Q: What does GGA-PBEsol give for AgAu2N in P4/mmm (-0.5% biaxial strain in the (001) plane)?
A: The cell parameter along the c axis is 4.345 Å, the ρ_calc is 11.36 g/cc, the mean distance to the closest neighbouring atom is 2.105 Å, the longest N–neighbour distance in the first coordination sphere is 2.173 Å and the strain perpendicular to the (001) plane is 0.321 %.

Task: estimate the PBEsol+SOC result for α-moly disilicide in #139.
Answer: density of states within about 0.2 eV of the Fermi energy 0.088 states/eV per atom

Task: estimate the PET-MAD-S 1.6 (machine-learned potential) result for GaAl3O6 in #148 ((0001) in-plane biaxial strain of +1%).
Answer: atomic volume 8.9 Å3/atom

Q: What does GGA-PBE give for Zr2SnCaO6 in #25?
A: The atomic volume is 15.3 Å3/atom.